We ran r2SCAN on substitutional tungsten (W_Ga) with additional hydrogen near the a-HfO2/a-InGa3Zn2O8 heterointerface (1.5 Å into the a-InGa3Zn2O8 from interface 1) (remark: one site in one model; includes a wider rearrangement of the stack; not checked against measurements) and found that its H binding energy relative to interstitial H 4.9 Å into a-InGa3Zn2O8, positive if bound, EF at the VBM of a-InGa3Zn2O8 is 0.88 eV and its E_bind (> 0 if bound) relative to interstitial H 4.9 Å into amorphous InGa3Zn2O8, EF at CBM (a-InGa3Zn2O8) is 0.88 eV.